Calculated properties

compound, symmetry, system, functional, result
BiGaTe3, "R3m, No. 160", -, r²SCAN, electronic DOS in a window of about ±0.2 eV centered on the Fermi energy 0.621 states/eV per atom
MoPd3Si5, P3m1, -, mBEEF, electronic DOS in a window of about ±0.2 eV centered on the Fermi energy 0.412 states/eV per atom
YPt2Ge2, "P4/nmm, No. 129", under 3 GPa pressure, HISS+SOC, electronic DOS in a window of about ±0.2 eV centered on the Fermi energy 0.384 states/eV per atom
PdPt2Sb2, "R-3m, No. 166", "+2% strain along [11-20], no Poisson relaxation", GGA-PBEsol, electronic DOS in a window of about ±0.2 eV centered on the Fermi energy 0.376 states/eV per atom; strain-induced change in total energy 4.274 meV/atom; uniaxial stress (tension positive) 3.410 GPa